Within DFT (PBEsol), a neutral vacant Ir site (VIr) in MgScIrPt (P4mm) (32-site supercell) is found to have a density of electronic states g(E) within roughly 0.4 eV on either side of the Fermi level of 0.305 states/eV per atom.
Hf2IrAl3 (P63/mmc) was studied in r2SCAN meta-GGA, where its density of electronic states g(E) within roughly 0.4 eV on either side of the Fermi level equals 0.744 states/eV per atom.
Within r2SCAN meta-GGA, substitutional Re on the Mn site (Re_Mn) (next to 6 Mn and 8 V) in V2Mn3Al (P4/mmm) (1 out of 12) (remark: doubtful) is found to have a density of electronic states g(E) within roughly 0.4 eV on either side of the Fermi level of 0.552 states/eV per atom, a spin polarization P close to the Fermi level of -52.55 %, a total spin moment per cell of 8.305 μB and a largest single-site spin moment (m_max) of 2.254 μB.
Pt6NbAl8 (Cm) (near configuration) was studied in DFT (PBEsol), where its density of electronic states g(E) within roughly 0.4 eV on either side of the Fermi level equals 0.352 states/eV per atom and its energy change ΔE on forming the pair from isolated defects equals -0.644 eV.
Within optB88-vdW, a neutral Zr antisite on the Pd site (ZrPd) (site 1 of 4) in YZr2Pd9 (P4/mmm) (24-site supercell) is found to have a density of electronic states g(E) within roughly 0.4 eV on either side of the Fermi level of 0.439 states/eV per atom.
Zn substituting for Ga (4-fold site) in Y2Ir4NiGa3 (C222) (1 in 9) was studied in HSE06 hybrid DFT, where its density of electronic states g(E) within roughly 0.4 eV on either side of the Fermi level equals 0.428 states/eV per atom.
Within HSE06 hybrid DFT, VMoO5 (Cm) (remark: doubtful: the k-points may have missed a band edge, or a crossing of bands) is found to have a density of electronic states g(E) within roughly 0.4 eV on either side of the Fermi level of 0.117 states/eV per atom.
Within WC, a neutral Zn-on-Sn antisite (4-fold site) in Sr2Rh4ZnSn3 (P-4m2) (30-atom cell) is found to have a density of electronic states g(E) within roughly 0.4 eV on either side of the Fermi level of 0.459 states/eV per atom.
Within DFT-LDA, CuPS (Pnma) is found to have a density of electronic states g(E) within roughly 0.4 eV on either side of the Fermi level of 0.104 states/eV per atom.
Substitutional Pt on the Ni site (PtNi) in ScNiSn (F-43m) (1 out of 8) was studied in DFT-LDA, where its density of electronic states g(E) within roughly 0.4 eV on either side of the Fermi level equals 0.928 states/eV per atom.
A neutral vacant Cr site (VCr) (14-fold site) in Cr5Ir (P4/mmm) (24-site supercell) was studied in SCAN+rVV10 (remark: doubtful), where its density of electronic states g(E) within roughly 0.4 eV on either side of the Fermi level equals 0.612 states/eV per atom, its spin polarization P close to the Fermi level equals 57.25 %, its total spin moment per cell equals 6.35 μB and its largest single-site spin moment (m_max) equals 2.181 μB.
A neutral N interstitial (N_i) in La3Sb (Pm-3m) (32-site supercell) was studied in HSE06 hybrid DFT, where its density of electronic states g(E) within roughly 0.4 eV on either side of the Fermi level equals 0.937 states/eV per atom.
Within r2SCAN meta-GGA, Pd2NiAu (P4/mmm) is found to have a density of electronic states g(E) within roughly 0.4 eV on either side of the Fermi level of 0.773 states/eV per atom and a largest single-site spin moment (m_max) of 1.046 μB.
Within MS0, LiBaNb2O6 (P4/mmm) is found to have a density of electronic states g(E) within roughly 0.4 eV on either side of the Fermi level of 0.176 states/eV per atom.
Within optB88-vdW, a neutral Hf interstitial (Hf_i) in Sc14HfTi (Amm2) (32-site supercell) is found to have a density of electronic states g(E) within roughly 0.4 eV on either side of the Fermi level of 1.515 states/eV per atom.
Within DFT-LDA, In4Ga4N7As (Pm) is found to have a density of electronic states g(E) within roughly 0.4 eV on either side of the Fermi level of 0.063 states/eV per atom.